Simulation summary

crystal, symmetry, method, volume [Å^3/atom]
tetragonal GaBAs₂, "P4̄m2, #115", GGA-PBEsol, 18
hexagonal Zr₉Cr₄Fe, "P6₃/mmc, #194", GGA-PBE, 19